Calculated properties

[optB86b-vdW] few-layer MoS2 (4 layers, stacking order AbA CaC AcA CbC), sites labeled bottom to top, uppercase for anions and lowercase for cations (remark: not checked against measurements): in-plane lattice parameter a constrained to the monolayer value = 3.161 Å, interlayer binding energy Eb per interface = 25.25 meV Å⁻², potential step ΔV (upper minus lower vacuum) = 0.0 mV, perpendicular 2D polarization P⊥ (positive from bottom to top) = 0.000 pC/m